DFT results

With DFT-r2SCAN, we obtain for MgAu2SnO4 (space group C2/c, No. 15) a formation energy of -1.47 eV/atom.

With r²SCAN+U, we obtain for AgAuV2Mo2O12 (space group P2/c, No. 13) a density of 5.58 g/cm³ and an energy above competing phases of 56 meV/atom.

With DFT-r2SCAN, we obtain for RbMnZnAs2 (space group I-4m2, No. 119) a shear modulus of 20 GPa and a Young's modulus of 49 GPa.

With r²SCAN+U, we obtain for the (120) surface of HfTiO4 (space group P2/c) a surface energy of 1.35 J/m2.

Calculations on ZnPo (space group P63mc, No. 186) with r²SCAN+rVV10 yield a magnetic moment of 0.00 μB/atom.

Calculations on InGa4As5 (space group P21, No. 4) with the study of doping limits (r²SCAN+rVV10, against HSE06's band edges) yield a p-type doping limit above the valence-band top of -0.94 eV and a n-type doping limit below the conduction-band bottom of -0.33 eV.

Calculations on Mg-site Li (Li(Mg)) in CuMgZnAlSe4 (space group I-4, No. 82) with the study of a defect (r²SCAN, against HSE06's band edges) yield a defect's formation energy in mid-gap, under the growth that favours it of -0.03 eV.

With r²SCAN+rVV10, we obtain for VSbO5 (space group P41212) a density of 3.90 g/cm³, an energy above competing phases of -11 meV/atom and a cohesive energy of 5.15 eV/atom.